* ordered MoS0.75Te1.25 (space group Cm): r²SCAN+rVV10 average volume per atom 22.7 Å^3/atom
* PtNiGe2 (space group Pmc2_1), under uniaxial strain of +2.4% in the [010] direction, other dimensions fixed: r2SCAN meta-GGA mean density of states in a window of roughly ±0.2 eV centred on EF 0.283 states/eV per atom